DFT results

tetragonal WSi2 (tungsten disilicide) (space group I4/mmm), W_{Si} center; PBEsol + dilute-defect thermodynamics (remark: not checked against measurements; may not be converged with the cell's size); apparent activation energy of defect formation at 300 °C in the perfectly stoichiometric compound 4.89 eV; effective defect formation energy E_f,eff from the local Arrhenius slope of concentration at 300 °C, off-stoichiometric with 0.2 at.% excess Si 7.89 eV; effective defect formation energy E_f,eff from the local Arrhenius slope of concentration at 300 °C, off-stoichiometric with 0.2 at.% excess W 0.00 eV